Compound; Space group; System; Functional; Result
K2US4; I4/mmm, tetragonal; -; r2SCAN meta-GGA; total magnetic moment per atom 0.00 μB per atom
Ba3MgGeN4; Pnna; (001) surface; r2SCAN meta-GGA; ionization potential 2.06 eV
antifluorite dirhodium phosphide; -; -; r2SCAN meta-GGA; ΔE_f -0.84 eV per atom
MoTc2Si; P42/mmc; (102) surface; r2SCAN meta-GGA; surface energy 2.26 J/m2